{"compound": "strontium dinitrate", "space_group": "No. 205", "method": "r2SCAN", "distance to the next valence band [eV]": 0.00}
{"compound": "Sc2HfS5", "space_group": "No. 63", "method": "r2SCAN", "shear modulus [GPa]": 29.9, "Young's modulus [GPa]": 78.0, "Poisson ratio": 0.30, "density [g/cm³]": 3.76, "hydrostatic bulk modulus [GPa]": 62.3, "universal anisotropy index": 0.74}
{"compound": "C18H12N6O4Zn", "space_group": "No. 5", "method": "r²SCAN+rVV10", "electron mass (along b) [m_e]": 6.3, "electron mass (at 5° from the normal to the bc plane) [m_e]": 8.7, "electron mass (at 5° from c) [m_e]": 13}
{"compound": "C12H17NOZn", "space_group": "P-1", "method": "r²SCAN+rVV10", "electron density of states mass [m_e]": 4.8, "effective density of conduction states at 300 K [per cm³]": 2.6e+20, "distance to the next conduction band [eV]": 0.18, "hole mass [m_e]": 9.5, "hole density of states mass [m_e]": 9.8, "effective density of valence states at 300 K [per cm³]": 7.7e+20}
{"compound": "La2Cu3Sn", "space_group": "Fmmm", "method": "r2SCAN", "plasma frequency [eV]": 2.73, "rms Fermi velocity [×10⁵ m/s]": 3.10, "resistivity times mean free path [×10⁻¹⁶ Ω m²]": 23.4, "lowest plasma frequency [eV]": 2.32, "highest plasma frequency [eV]": 3.16, "resistivity times mean free path along best axis [×10⁻¹⁶ Ω m²]": 20.1}
{"compound": "Li2La3In4", "space_group": "No. 12", "method": "r2SCAN", "plasma frequency [eV]": 1.14, "rms Fermi velocity [×10⁵ m/s]": 2.60, "resistivity times mean free path [×10⁻¹⁶ Ω m²]": 104, "lowest plasma frequency [eV]": 1.00, "highest plasma frequency [eV]": 1.34, "resistivity times mean free path along best axis [×10⁻¹⁶ Ω m²]": 77.5}
{"compound": "Ag3SeF", "space_group": "No. 14", "method": "r²SCAN shifted to the HSE06 gap", "computed onset above band gap [eV]": 0.04, "onset of direct absorption at 10 per μm [eV]": 1.79, "direct absorption at 589 nm [per μm]": 17, "efficiency of an ideal solar cell 0.5 μm thick by direct absorption [%]": 21.8}
{"compound": "Pr2ZrSe5", "space_group": "No. 62", "method": "HSE06", "remark": "4f levels left out", "computed least direct gap [eV]": 1.38}
{"compound": "ordered Hg0.5Zn0.5S", "space_group": "No. 31", "method": "r2SCAN", "elastic constant (C44) [GPa]": 19.7, "elastic constant (C55) [GPa]": 18.4, "elastic constant (C66) [GPa]": 23.3}
{"compound": "C3HAg2N3O3", "space_group": "No. 15", "method": "r²SCAN+rVV10", "electrons per atom (filled shells, Ag 4d)": 9.8, "band centre from the valence band top (filled shells, Ag 4d) [eV]": -2.46, "electrons per atom (filled shells, C 2p)": 1.6, "band centre from the valence band top (filled shells, C 2p) [eV]": -7.24, "electrons per atom (filled shells, O 2p)": 4.7, "band centre from the valence band top (filled shells, O 2p) [eV]": -4.07}
{"compound": "BaRh2InGa", "space_group": "No. 129", "method": "r2SCAN", "absorption of a small sphere in water (400 to 700 nm) [μm²/μm³]": 21, "absorption of a small sphere in water (700 to 1350 nm) [μm²/μm³]": 4.9}
{"compound": "CrNbTe5", "space_group": "No. 11", "method": "r²SCAN+rVV10", "net magnetic moment [μB per atom]": 0.0}
{"compound": "Mg5Pt6Au", "space_group": "No. 71", "method": "r2SCAN", "nearest neighbours (Mg–Pt) [Å]": 2.68, "nearest neighbours (Pt–Au) [Å]": 2.82}
{"compound": "MnRhIr2", "space_group": "No. 123", "method": "r2SCAN", "unscreened plasma energy of free electrons [eV]": 5.34, "plasmonic quality −ε1/ε2 at 633 nm": 0.51, "sunlight absorbed by an opaque piece [%]": 26, "daylight through a 10 nm film [%]": 12, "mean interband ε2 from 800 to 2500 nm": 80}
{"compound": "La2Y6Mg", "space_group": "No. 58", "method": "r2SCAN", "largest spin moment within a sphere [μB]": 0.24}
{"compound": "NaLaRhH5", "space_group": "No. 129", "method": "r2SCAN", "mean Bader charge (Na) [e]": 0.87, "mean Bader charge (La) [e]": 1.65, "mean Bader charge (Rh) [e]": -0.44, "mean Bader charge (H) [e]": -0.42}